Computed values

Q: What does r2SCAN+rVV10 give for a neutral Se atom on Ge's site in H/Ge(110) (1.36 nm² supercell) (remark: the dopant has lost some of that site's bonds)?
A: The average bond length between Se in the outermost atomic layer and its host neighbors is 2.52 Å and the average length of the Se–host bonds at a top-layer site lacking its H is 2.43 Å.